First-principles data

r2SCAN+rVV10 gives SiMe2(NMe2)2 adsorbed on amorphous Al2O3 with 7.2 OH per nm² (non-dissociative adsorption, θ = 0.90 nm⁻²) (remark: one small patch, and a learned potential made the glass; the surface is metastable, as it has a lower form) a shortest bond from adsorbate N to surface Al of 2.14 angstrom, a shortest H···N hydrogen-bond distance (surface O-H donor) of 1.72 angstrom, a largest change in Si-N bond length on adsorption of 0.106 angstrom, a largest change in C-N bond length on adsorption of 0.053 angstrom and a largest change in Si-C bond length on adsorption of -0.026 angstrom.

vdW-DF2 predicts that HNMe2 adsorbed on bare NiAl(110) (coverage 1.08 per nm², intact) has a shortest bond from adsorbate N to surface Al of 2.20 angstrom.